First-principles data

MoB2O6 [P1, triclinic] by r²SCAN → shear modulus 30 GPa, modulus of elasticity 72 GPa
Na2CaMoO4 [Pmn21] by r²SCAN → bulk elastic modulus 73 GPa
LiMn2O3 [P-1, triclinic], double counting: fixed, bands: pbesol, kelvin: 600 by PBEsol+DMFT at 600 K with a fixed double counting, paramagnetic → DMFT spectral gap in the paramagnetic state 0.9 eV, largest long-lived local moment along one axis in paramagnetic DMFT 4.70 Bohr magnetons, largest instantaneous local magnetic moment along one axis from DMFT 4.73 Bohr magnetons
NiHf2O5 [P-1, triclinic] by r2SCAN+U → max. atomic moment 1.66 Bohr magnetons, spontaneous magnetization 0.00 T, magnetic energy difference ΔE = E_other − E_FM (lowest-energy other order) -63 meV per magnetic atom